When CoIrNi<sub>2</sub>Si<sub>4</sub> (cobalt iridium nickel silicide) (Pm) is calculated with r2SCAN meta-GGA, the density of states N(E) averaged over approximately E<sub>F</sub> ± 0.2 eV is 0.324 states/eV per atom. When NbTiCSi (P4/mmm) (at a pressure of 1.5 GPa) is calculated with DFT (PBE), the density of states N(E) averaged over approximately E<sub>F</sub> ± 0.2 eV is 0.445 states/eV per atom and the mean magnitude of the group velocity on the Fermi surface is 4.862 10⁵ m/s. When Cr<sub>4</sub>CN<sub>3</sub> (Cmmm) is calculated with DFT (PBEsol), the density of states N(E) averaged over approximately E<sub>F</sub> ± 0.2 eV is 0.744 states/eV per atom, the spin polarization around the Fermi energy is 36.05 % and the largest on-site spin moment is 1.752 μB. We ran DFT-LDA on Nb<sub>2</sub>MnSi<sub>6</sub> (niobium manganese silicide) (C222) (biaxially strained by +3% in the (001) plane) and found that its density of states N(E) averaged over approximately E<sub>F</sub> ± 0.2 eV is 0.331 states/eV per atom, its spin polarization around the Fermi energy is -18.69 % and its largest on-site spin moment is 0.874 μB.